1. MoWS2Te2 in P3m1, neutral W vacancy (V_W), 24-atom cell, from the pure elements: rev-vdW-DF2 formation energy 3.18 eV
2. HfGeO4 (hafnium germanate) in I41/a, neutral Hf vacancy (V_Hf), 24-atom cell, from the pure elements: LDA (remark: doubtful: it includes the strain energy of another functional's geometry) formation energy 16.41 eV
3. TaNb2TiC4 in P2/m, neutral Nb vacancy (V_Nb) (site 1 of 2), 32-atom cell, from the pure elements: r²SCAN+rVV10 formation energy 5.38 eV
4. Hf5CN4 in R-3m, neutral N vacancy (V_N) (site 1 of 2), 30-atom cell, from the pure elements: PET-OMat-S (machine-learned potential) formation energy 3.39 eV